DFT results

Task: estimate the r²SCAN+rVV10 result for C16H13ClN2S (P-1).
Answer: C11 17.9 GPa, C12 5.6 GPa, C13 10.7 GPa, C22 26.0 GPa, C23 7.6 GPa and C33 18.3 GPa